Computed values

When C14H18Fe in P-1 is calculated with r²SCAN+rVV10, the electron DOS mass mde is 11 mₑ, the effective density of states in the conduction band at room temperature is 8.9e+20 cm⁻³, the separation between the lowest conduction band and the next one of the same spin is 0.26 eV, the energy separation to the opposite-spin conduction band minimum is 0.11 eV, the hole density-of-states effective mass is 12 mₑ and the 300 K effective density of valence-band states NV is 1e+21 cm⁻³. We ran r²SCAN+rVV10 on SmBiO2Br2 in P4mm and found that its electron DOS mass mde is 0.29 mₑ, its effective density of states in the conduction band at room temperature is 4e+18 cm⁻³, its energy of the next conduction band above the lowest one is 2.40 eV, its effective mass of a hole (m*h) is 1.6 mₑ, its hole density-of-states effective mass is 4.8 mₑ and its 300 K effective density of valence-band states NV is 2.7e+20 cm⁻³. When Hg3TiO2F6 in R-3m is calculated with r²SCAN+rVV10, the electron DOS mass mde is 0.41 mₑ, the effective density of states in the conduction band at room temperature is 6.6e+18 cm⁻³, the energy of the next conduction band above the lowest one is 1.44 eV, the effective mass of a hole (m*h) is 2.0 mₑ, the hole density-of-states effective mass is 2.8 mₑ and the 300 K effective density of valence-band states NV is 1.1e+20 cm⁻³. We ran r²SCAN+rVV10 on Na2CeMgSe4 in P2/m and found that its electron DOS mass mde is 38 mₑ, its effective density of states in the conduction band at room temperature is 5.9e+21 cm⁻³, its energy of the next conduction band above the lowest one is 0.00 eV, its effective mass of a hole (m*h) is 1.9 mₑ, its hole density-of-states effective mass is 5.1 mₑ and its 300 K effective density of valence-band states NV is 2.9e+20 cm⁻³. When EuB2H6 in C2/m is calculated with r²SCAN, the electron DOS mass mde is 0.41 mₑ, the effective density of states in the conduction band at room temperature is 6.6e+18 cm⁻³, the separation between the lowest conduction band and the next one of the same spin is 1.05 eV, the energy separation to the opposite-spin conduction band minimum is 0.60 eV, the effective mass of a hole (m*h) is 15 mₑ and the hole density-of-states effective mass is 11 mₑ. We ran r²SCAN+U on BaSrInWO6 in C2/c and found that its electron DOS mass mde is 4.0 mₑ, its effective density of states in the conduction band at room temperature is 2e+20 cm⁻³, its separation between the lowest conduction band and the next one of the same spin is 0.12 eV, its effective mass of a hole (m*h) is 7.7 mₑ, its hole density-of-states effective mass is 6.9 mₑ and its 300 K effective density of valence-band states NV is 4.6e+20 cm⁻³. We ran r²SCAN+rVV10 on NaPuCl5 in C2/c and found that its electron DOS mass mde is 8.3 mₑ, its effective density of states in the conduction band at room temperature is 6e+20 cm⁻³, its separation between the lowest conduction band and the next one of the same spin is 0.00 eV, its energy separation to the opposite-spin conduction band minimum is 1.05 eV, its effective mass of a hole (m*h) is 2.5 mₑ and its hole density-of-states effective mass is 3.0 mₑ. We ran r²SCAN+rVV10 on Cs2LiGaCl6 in P-3m1 and found that its electron DOS mass mde is 0.99 mₑ, its effective density of states in the conduction band at room temperature is 2.5e+19 cm⁻³, its energy of the next conduction band above the lowest one is 2.94 eV, its effective mass of a hole (m*h) is 2.7 mₑ, its hole density-of-states effective mass is 2.4 mₑ and its 300 K effective density of valence-band states NV is 9.1e+19 cm⁻³. When Pm2Hf2O7 in Fd-3m is calculated with r²SCAN, the electron DOS mass mde is 0.67 mₑ, the effective density of states in the conduction band at room temperature is 1.4e+19 cm⁻³, the energy of the next conduction band above the lowest one is 0.83 eV, the effective mass of a hole (m*h) is 1.5 mₑ, the hole density-of-states effective mass is 3.9 mₑ and the 300 K effective density of valence-band states NV is 1.9e+20 cm⁻³. We ran r²SCAN+rVV10 on K2PbThS4 in P2/m and found that its electron DOS mass mde is 1.3 mₑ, its effective density of states in the conduction band at room temperature is 3.9e+19 cm⁻³, its energy of the next conduction band above the lowest one is 0.47 eV, its effective mass of a hole (m*h) is 0.79 mₑ, its hole density-of-states effective mass is 0.95 mₑ and its 300 K effective density of valence-band states NV is 2.3e+19 cm⁻³. We ran r²SCAN on In2PaNbO8 in Cmmm and found that its electron DOS mass mde is 2.6 mₑ, its effective density of states in the conduction band at room temperature is 1.1e+20 cm⁻³, its energy of the next conduction band above the lowest one is 0.13 eV, its effective mass of a hole (m*h) is 1.1 mₑ, its hole density-of-states effective mass is 2.8 mₑ and its 300 K effective density of valence-band states NV is 1.2e+20 cm⁻³. We ran r²SCAN on Li2Sn(OH)6·2H2O in P21/c and found that its electron DOS mass mde is 0.52 mₑ, its effective density of states in the conduction band at room temperature is 9.3e+18 cm⁻³, its energy of the next conduction band above the lowest one is 1.23 eV, its effective mass of a hole (m*h) is 15 mₑ, its hole density-of-states effective mass is 15 mₑ and its 300 K effective density of valence-band states NV is 1.5e+21 cm⁻³. We ran r²SCAN on Sr3GeO5 in P-43m and found that its electron DOS mass mde is 0.41 mₑ, its effective density of states in the conduction band at room temperature is 6.5e+18 cm⁻³, its energy of the next conduction band above the lowest one is 2.00 eV, its effective mass of a hole (m*h) is 1.9 mₑ, its hole density-of-states effective mass is 16 mₑ and its 300 K effective density of valence-band states NV is 1.7e+21 cm⁻³. We ran r²SCAN+rVV10 on Y2TeSe2 in Immm and found that its electron DOS mass mde is 0.53 mₑ, its effective density of states in the conduction band at room temperature is 9.7e+18 cm⁻³, its energy of the next conduction band above the lowest one is 0.77 eV, its effective mass of a hole (m*h) is 0.59 mₑ, its hole density-of-states effective mass is 1.4 mₑ and its 300 K effective density of valence-band states NV is 4.2e+19 cm⁻³. We ran r²SCAN+U on BaSrCeCrO6 in P1 and found that its electron DOS mass mde is 3.4 mₑ, its effective density of states in the conduction band at room temperature is 1.6e+20 cm⁻³, its separation between the lowest conduction band and the next one of the same spin is 1.28 eV, its effective mass of a hole (m*h) is 11 mₑ, its hole density-of-states effective mass is 9.0 mₑ and its 300 K effective density of valence-band states NV is 6.8e+20 cm⁻³. We ran r²SCAN on Sn3W(PO4)6 in R3 and found that its electron DOS mass mde is 16 mₑ, its effective density of states in the conduction band at room temperature is 1.6e+21 cm⁻³, its energy of the next conduction band above the lowest one is 0.01 eV, its effective mass of a hole (m*h) is 9.5 mₑ, its hole density-of-states effective mass is 14 mₑ and its 300 K effective density of valence-band states NV is 1.3e+21 cm⁻³. When MnCmGe2O7 in Cmme is calculated with r²SCAN+U, the electron DOS mass mde is 4.9 mₑ, the effective density of states in the conduction band at room temperature is 2.8e+20 cm⁻³, the separation between the lowest conduction band and the next one of the same spin is 0.00 eV, the effective mass of a hole (m*h) is 4.5 mₑ, the hole density-of-states effective mass is 4.2 mₑ and the 300 K effective density of valence-band states NV is 2.2e+20 cm⁻³. We ran r²SCAN on AgHgRhF6 in P-31c and found that its electron DOS mass mde is 0.69 mₑ, its effective density of states in the conduction band at room temperature is 1.5e+19 cm⁻³, its energy of the next conduction band above the lowest one is 1.04 eV, its effective mass of a hole (m*h) is 3.9 mₑ, its hole density-of-states effective mass is 7.3 mₑ and its 300 K effective density of valence-band states NV is 4.9e+20 cm⁻³. When Na2SrOsO5 in Immm is calculated with r²SCAN, the electron DOS mass mde is 1.4 mₑ, the effective density of states in the conduction band at room temperature is 4.1e+19 cm⁻³, the separation between the lowest conduction band and the next one of the same spin is 0.75 eV, the effective mass of a hole (m*h) is 4.3 mₑ, the hole density-of-states effective mass is 6.4 mₑ and the 300 K effective density of valence-band states NV is 4.1e+20 cm⁻³. We ran r²SCAN on AgMg2AlS4 in I-42m and found that its electron DOS mass mde is 0.27 mₑ, its effective density of states in the conduction band at room temperature is 3.4e+18 cm⁻³, its energy of the next conduction band above the lowest one is 0.43 eV, its effective mass of a hole (m*h) is 2.4 mₑ, its hole density-of-states effective mass is 5.6 mₑ and its 300 K effective density of valence-band states NV is 3.3e+20 cm⁻³. We ran r²SCAN+rVV10 on MgCdMnTe3 in P3m1 and found that its electron DOS mass mde is 1.7 mₑ, its effective density of states in the conduction band at room temperature is 5.5e+19 cm⁻³, its separation between the lowest conduction band and the next one of the same spin is 0.12 eV, its effective mass of a hole (m*h) is 0.85 mₑ, its hole density-of-states effective mass is 1.7 mₑ and its 300 K effective density of valence-band states NV is 5.4e+19 cm⁻³. We ran r²SCAN on TlBi(CO3)2 in C2/c and found that its electron DOS mass mde is 1.3 mₑ, its effective density of states in the conduction band at room temperature is 3.6e+19 cm⁻³, its energy of the next conduction band above the lowest one is 0.00 eV, its effective mass of a hole (m*h) is 1.4 mₑ, its hole density-of-states effective mass is 2.9 mₑ and its 300 K effective density of valence-band states NV is 1.3e+20 cm⁻³. We ran r²SCAN+rVV10 on C13H15NO5 in P-1 and found that its electron DOS mass mde is 6.9 mₑ, its effective density of states in the conduction band at room temperature is 4.5e+20 cm⁻³, its energy of the next conduction band above the lowest one is 0.15 eV, its effective mass of a hole (m*h) is 11 mₑ, its hole density-of-states effective mass is 8.5 mₑ and its 300 K effective density of valence-band states NV is 6.2e+20 cm⁻³. When CsSrNdBr6 in P-31c is calculated with r²SCAN+rVV10, the electron DOS mass mde is 14 mₑ, the effective density of states in the conduction band at room temperature is 1.3e+21 cm⁻³, the energy of the next conduction band above the lowest one is 0.00 eV, the effective mass of a hole (m*h) is 4.7 mₑ, the hole density-of-states effective mass is 11 mₑ and the 300 K effective density of valence-band states NV is 9.7e+20 cm⁻³. When Cs2Sr(TeO3)2 in R-3m is calculated with r²SCAN, the electron DOS mass mde is 6.4 mₑ, the effective density of states in the conduction band at room temperature is 4.1e+20 cm⁻³, the energy of the next conduction band above the lowest one is 0.31 eV, the effective mass of a hole (m*h) is 4.5 mₑ, the hole density-of-states effective mass is 8.5 mₑ and the 300 K effective density of valence-band states NV is 6.3e+20 cm⁻³. When CsAuCl2 in P6_3/mmc is calculated with r²SCAN+rVV10, the electron DOS mass mde is 0.85 mₑ, the effective density of states in the conduction band at room temperature is 2e+19 cm⁻³, the energy of the next conduction band above the lowest one is 0.57 eV, the effective mass of a hole (m*h) is 3.0 mₑ, the hole density-of-states effective mass is 7.0 mₑ and the 300 K effective density of valence-band states NV is 4.6e+20 cm⁻³. When Ag2HgMnCl6 in R3 is calculated with r²SCAN+U+rVV10, the electron DOS mass mde is 0.51 mₑ, the effective density of states in the conduction band at room temperature is 9.1e+18 cm⁻³, the separation between the lowest conduction band and the next one of the same spin is 0.60 eV, the effective mass of a hole (m*h) is 4.2 mₑ, the hole density-of-states effective mass is 5.5 mₑ and the 300 K effective density of valence-band states NV is 3.2e+20 cm⁻³. When SrSnTa2O7 in I-4m2 is calculated with r²SCAN, the electron DOS mass mde is 1.2 mₑ, the effective density of states in the conduction band at room temperature is 3.2e+19 cm⁻³, the energy of the next conduction band above the lowest one is 0.11 eV, the effective mass of a hole (m*h) is 1.1 mₑ, the hole density-of-states effective mass is 2.1 mₑ and the 300 K effective density of valence-band states NV is 7.7e+19 cm⁻³. We ran r²SCAN+U on NaBiMnF6 in P-31c and found that its electron DOS mass mde is 0.87 mₑ, its effective density of states in the conduction band at room temperature is 2e+19 cm⁻³, its separation between the lowest conduction band and the next one of the same spin is 0.22 eV, its effective mass of a hole (m*h) is 9.1 mₑ, its hole density-of-states effective mass is 11 mₑ and its 300 K effective density of valence-band states NV is 9.1e+20 cm⁻³. We ran r²SCAN on Bi2Mo3O12 in C2/c and found that its electron DOS mass mde is 7.4 mₑ, its effective density of states in the conduction band at room temperature is 5.1e+20 cm⁻³, its energy of the next conduction band above the lowest one is 0.00 eV, its effective mass of a hole (m*h) is 1.5 mₑ, its hole density-of-states effective mass is 1.6 mₑ and its 300 K effective density of valence-band states NV is 5.3e+19 cm⁻³. We ran r²SCAN+rVV10 on Rb2IrCl4F2 in C2/m and found that its electron DOS mass mde is 4.6 mₑ, its effective density of states in the conduction band at room temperature is 2.5e+20 cm⁻³, its separation between the lowest conduction band and the next one of the same spin is 1.97 eV, its energy separation to the opposite-spin conduction band minimum is 1.78 eV, its effective mass of a hole (m*h) is 5.7 mₑ and its hole density-of-states effective mass is 3.2 mₑ. When Sn2(SO4)3 in R-3 is calculated with r²SCAN, the electron DOS mass mde is 4.3 mₑ, the effective density of states in the conduction band at room temperature is 2.2e+20 cm⁻³, the energy of the next conduction band above the lowest one is 0.09 eV, the effective mass of a hole (m*h) is 20 mₑ, the hole density-of-states effective mass is 17 mₑ and the 300 K effective density of valence-band states NV is 1.7e+21 cm⁻³.